InAl4N5 (Cmc21, orthorhombic) was studied in r2SCAN meta-GGA, where its E_form equals -1.30 eV/atom.

Within HSE06 hybrid DFT, NaSrSmO3 (Imm2, orthorhombic) (remark: 4f levels left out) is found to have a computed bandgap energy of 5.01 eV.

A neutral Al vacancy in AlTe (C2/m) was studied in r²SCAN+rVV10, where its change in net spin moment caused by a single vacancy equals 0.57 μB.

Within r2SCAN meta-GGA, LiBiZn7Sn3O16 (P2, monoclinic) is found to have a crystallographic density D_x of 6.56 g/cm3, an energy relative to the most stable decomposition products of 13 meV atom⁻¹ and an energy of cohesion of 4.13 eV/atom.

Hf3InB4 (P-6m2, hexagonal) was studied in r2SCAN meta-GGA, where its E_form equals -0.89 eV/atom.

Within B3LYP, Zn8Be8Ge15RuN32 (P-4, tetragonal) is found to have a computed band gap with SOC of 2.94 eV, a crystallographic density D_x of 5.50 g/cm3 and an energy relative to the most stable decomposition products of 78 meV atom⁻¹.

RhIn3Te (Pnma, orthorhombic) was studied in GGA-PBEsol, where its E_form equals -0.19 eV/atom.

WO2 (P63/mmc) was studied in HSE06+D3, where its magnetization M equals 0.00 μB per atom.

Within r2SCAN meta-GGA, TlCu7Al6O14 (R-3, rhombohedral) is found to have a magnetization M of 0.00 μB per atom.

Within r²SCAN+rVV10, GaAlAs2 (Pca21, orthorhombic) is found to have a crystallographic density D_x of 4.53 g/cm3, an energy relative to the most stable decomposition products of 8 meV atom⁻¹ and an energy of cohesion of 3.74 eV/atom.

Li4BeO3 (Cccm, orthorhombic) was studied in r2SCAN meta-GGA, where its E_form equals -2.17 eV/atom.

NaSr2NiCl3 (P4/mmm, tetragonal) was studied in HSE06 hybrid DFT, where its computed min. direct gap equals 1.80 eV and its computed band gap with SOC equals 1.80 eV.

the ZnBeTe2(100) surface (Pna21, orthorhombic) was studied in r²SCAN+rVV10, where its γ_surf equals 0.46 J m⁻².

YZrN2 (P4/nmm, tetragonal) was studied in r2SCAN meta-GGA, where its bulk modulus equals 207 GPa.

Bi7RuO8(NO3)8 (P2) was studied in r²SCAN+rVV10, where its largest atomic magnetic moment equals 3.17 μB and its spontaneous magnetization equals 0.10 T.

K2Ir5In2Sn8 (P-3m1, trigonal) was studied in r²SCAN+rVV10, where its magnetization M equals 0.00 μB per atom.

InAl6Sb7 (P63) was studied in r²SCAN+rVV10, where its magnetization M equals 0.00 μB per atom.

Pt10As3Te17 (Cm, monoclinic) was studied in r2SCAN meta-GGA, where its bulk modulus equals 45 GPa.

Within r²SCAN+rVV10, Ga4O5F2 (C2/m, monoclinic) is found to have a computed bandgap energy of 3.33 eV.

Within r²SCANh, In6Ga7SbP14 (R3) is found to have a computed bandgap energy of 0.82 eV.

Within DFT-LDA, V3RuSi8 (P4/mmm, tetragonal) is found to have a crystallographic density D_x of 5.42 g/cm3, an energy relative to the most stable decomposition products of 39 meV atom⁻¹ and a total density of states (TDOS) at E_F of 0.33 per eV per atom.

Within HSE06 hybrid DFT, K2BeC6H3 (P-3c1) is found to have a computed bandgap energy of 0.00 eV.

Ti4SiSb2 (I4/mcm, tetragonal) was studied in r2SCAN meta-GGA, where its E_form equals -0.69 eV/atom.

Within HSE06 hybrid DFT, SnHPO3 (tin(II) phosphite) (Cmce, orthorhombic) is found to have a computed min. direct gap of 4.47 eV and a computed band gap with SOC of 4.34 eV.